harmonic transition-state theory on r2SCAN+rVV10//rev-vdW-DF2 predicts that the reaction cyclo[CH2CH2CHCHCH]* → CpH* + H* on Ru(10-15) (remark: the same calculation in rev-vdW-DF2 missed its lab check on barriers) has a log10 of the forward rate constant in s⁻¹ at 200 °C of 12.4, a log10 of the forward rate constant in s⁻¹ at 300 °C of 12.5, a log10 of the forward rate constant in s⁻¹ at 400 °C of 12.6 and a log₁₀(k_−1/s⁻¹), reverse step, per site with θ = 1 for each reacting adsorbate, T = 300 °C of 6.6.

harmonic transition-state theory on r2SCAN+rVV10//rev-vdW-DF2 gives dissociation of adsorbed NHNH into 2 adsorbed NH on Mo(110) (remark: the same calculation in rev-vdW-DF2 missed its lab check on barriers) a log10 of the forward rate constant in s⁻¹ at 200 °C of 11.3, a log10 of the forward rate constant in s⁻¹ at 300 °C of 11.7, a log10 of the forward rate constant in s⁻¹ at 400 °C of 12.0, a log₁₀(k_−1/s⁻¹), reverse step, per site with θ = 1 for each reacting adsorbate, T = 300 °C of -12.0 and a log10 γ at 300 °C, γ = reaction probability per gas-surface collision of 0.0.